{"compound": "hexagonal close-packed palladium", "method": "PBEsol", "frequency of the lowest Γ-point optical mode (negative values denote imaginary frequencies) [cm^-1]": 71.72}
{"compound": "ordered In₀.₅Al₀.₅P₀.₅Sb₀.₅", "space_group": "Pmm2, no. 25", "system": "under uniaxial strain of -3% in the [001] direction, other dimensions fixed", "method": "LDA", "frequency of the lowest Γ-point optical mode (negative values denote imaginary frequencies) [cm^-1]": 61.29}
{"compound": "In₂PN", "space_group": "P4̄m2, no. 115", "method": "LDA", "frequency of the lowest Γ-point optical mode (negative values denote imaginary frequencies) [cm^-1]": 86.24}
{"compound": "magnesium aluminum oxide spinel", "space_group": "Fd3̄m, no. 227", "method": "MACE-MPA-0 (machine-learned potential)", "frequency of the lowest Γ-point optical mode (negative values denote imaginary frequencies) [cm^-1]": 243.7}
{"compound": "ordered Ge₀.₅Si₀.₅S₂", "space_group": "I4̄, no. 82", "method": "PBEsol", "frequency of the lowest Γ-point optical mode (negative values denote imaginary frequencies) [cm^-1]": 102.8, "average ε∞": 5.865, "long-wavelength index of refraction (isotropic average)": 2.422, "ne − no": 0.051}
{"compound": "PdPtGeSi", "space_group": "Pm, no. 6", "method": "PET-OMat-S (machine-learned potential)", "frequency of the lowest Γ-point optical mode (negative values denote imaginary frequencies) [cm^-1]": 48.81}
{"compound": "As2SeTe2", "system": "sheet", "method": "PET-OMat-S (machine-learned potential)", "frequency of the lowest Γ-point optical mode (negative values denote imaginary frequencies) [cm^-1]": 40.25}
{"compound": "Al₃NP₂", "space_group": "P3m1, no. 156", "system": "in the unit cell of Ga₃NP₂", "method": "PBE", "frequency of the lowest Γ-point optical mode (negative values denote imaginary frequencies) [cm^-1]": 97.40}
{"compound": "ordered In₀.₂Ga₀.₈P₀.₆As₀.₄", "space_group": "R3m, no. 160", "method": "MACE-MPA-0+D3(BJ) (machine-learned potential)", "frequency of the lowest Γ-point optical mode (negative values denote imaginary frequencies) [cm^-1]": 39.81}
{"compound": "AlBN₂", "space_group": "R3m, no. 160", "method": "PBEsol", "frequency of the lowest Γ-point optical mode (negative values denote imaginary frequencies) [cm^-1]": 300.7}
{"compound": "GaAl3N4", "space_group": "Pm", "system": "+2% biaxial strain in the (010) plane, other dimensions held", "method": "PBEsol", "frequency of the lowest Γ-point optical mode (negative values denote imaginary frequencies) [cm^-1]": 170.3, "average ε∞": 4.974, "long-wavelength index of refraction (isotropic average)": 2.230}
{"compound": "VTe2", "space_group": "P-3m1", "method": "PET-OMat-S (machine-learned potential)", "frequency of the lowest Γ-point optical mode (negative values denote imaginary frequencies) [cm^-1]": 100.2}
{"compound": "Cd₂AgAu", "space_group": "Fm3̄m, no. 225", "system": "in the unit cell of AuAgZn₂", "method": "optB88-vdW", "frequency of the lowest Γ-point optical mode (negative values denote imaginary frequencies) [cm^-1]": 131.8}
{"compound": "VTaHfN₃", "space_group": "P3m1, no. 156", "method": "PET-OMat-S (machine-learned potential)", "frequency of the lowest Γ-point optical mode (negative values denote imaginary frequencies) [cm^-1]": 95.31}
{"compound": "ordered Hf₀.₅Zr₀.₅O₂", "space_group": "P4̄m2, no. 115", "system": "uniaxially strained by +0.8% along [001]", "method": "PBEsol", "frequency of the lowest Γ-point optical mode (negative values denote imaginary frequencies) [cm^-1]": 91.66, "average ε∞": 5.347}
{"compound": "Zr₂SrPbO₆", "space_group": "I4̄2m, no. 121", "method": "PBE", "frequency of the lowest Γ-point optical mode (negative values denote imaginary frequencies) [cm^-1]": -91.01}
{"compound": "YGe2NbO8", "space_group": "I-4", "method": "MACE-MPA-0 (machine-learned potential)", "frequency of the lowest Γ-point optical mode (negative values denote imaginary frequencies) [cm^-1]": 143.1}
{"compound": "In2CS", "space_group": "R3m", "method": "LDA", "frequency of the lowest Γ-point optical mode (negative values denote imaginary frequencies) [cm^-1]": 66.55}
{"compound": "ordered Ge₀.₁₂₅Si₀.₈₇₅", "space_group": "Pmm2, no. 25", "system": "shear strain of +1.5% between the [100] and [010] directions", "method": "PET-OMAD-S (machine-learned potential)", "frequency of the lowest Γ-point optical mode (negative values denote imaginary frequencies) [cm^-1]": 100.2}
{"compound": "ZrSiC₂", "space_group": "P6₃mc, no. 186", "method": "SevenNet-l3i5+D3(BJ) (machine-learned potential)", "frequency of the lowest Γ-point optical mode (negative values denote imaginary frequencies) [cm^-1]": 44.96}
{"compound": "ordered Sr₀.₅Ca₀.₅TiO₃", "space_group": "I4̄2m, no. 121", "system": "biaxially strained by -2.4% in the (001) plane", "method": "r²SCAN", "frequency of the lowest Γ-point optical mode (negative values denote imaginary frequencies) [cm^-1]": -109.5, "average ε∞": 5.638, "long-wavelength index of refraction (isotropic average)": 2.374, "ne − no": -0.026}
{"compound": "InAu₂", "space_group": "I4/mmm, no. 139", "method": "MACE-MPA-0 (machine-learned potential)", "frequency of the lowest Γ-point optical mode (negative values denote imaginary frequencies) [cm^-1]": 67.99}
{"compound": "HfSSe", "space_group": "C2/m", "method": "rev-vdW-DF2", "frequency of the lowest Γ-point optical mode (negative values denote imaginary frequencies) [cm^-1]": 58.19}
{"compound": "HfTiO4", "space_group": "P-4m2", "system": "on the lattice of HfSnO4", "method": "PBE", "frequency of the lowest Γ-point optical mode (negative values denote imaginary frequencies) [cm^-1]": -146.8}
{"compound": "AlBPSb", "space_group": "R3m", "system": "on the lattice of GaBPSb", "method": "PBEsol+D3(BJ)", "frequency of the lowest Γ-point optical mode (negative values denote imaginary frequencies) [cm^-1]": 89.29}
{"compound": "ordered WGe₀.₅Si₀.₅O₄", "space_group": "P3m1, no. 156", "method": "MACE-MPA-0 (machine-learned potential)", "frequency of the lowest Γ-point optical mode (negative values denote imaginary frequencies) [cm^-1]": -76.76}
{"compound": "indium(II) telluride (InTe)", "space_group": "P6₃/mmc, no. 194", "method": "PBEsol", "frequency of the lowest Γ-point optical mode (negative values denote imaginary frequencies) [cm^-1]": 65.90}
{"compound": "ordered Sc₀.₇₅Al₀.₂₅N", "space_group": "C2/m, no. 12", "system": "biaxially strained by -2.4% in the (001) plane", "method": "r²SCAN", "frequency of the lowest Γ-point optical mode (negative values denote imaginary frequencies) [cm^-1]": 154.0}
{"compound": "Al₄P₂BiSb", "space_group": "Pmm2, no. 25", "method": "MACE-MPA-0 (machine-learned potential)", "frequency of the lowest Γ-point optical mode (negative values denote imaginary frequencies) [cm^-1]": 55.47}
{"compound": "carbon (C)", "system": "ultrathin sheet, both in-plane lattice constants changed by -2.4%", "method": "GFN1-xTB (tight binding)", "frequency of the lowest Γ-point optical mode (negative values denote imaginary frequencies) [cm^-1]": 729.4}
{"compound": "CdSnSTe", "space_group": "R3m", "method": "MACE-MPA-0 (machine-learned potential)", "frequency of the lowest Γ-point optical mode (negative values denote imaginary frequencies) [cm^-1]": 49.20}
{"compound": "Co₄AlLiSe₈", "space_group": "F4̄3m, no. 216", "method": "PET-OMat-S (machine-learned potential)", "frequency of the lowest Γ-point optical mode (negative values denote imaginary frequencies) [cm^-1]": 98.03}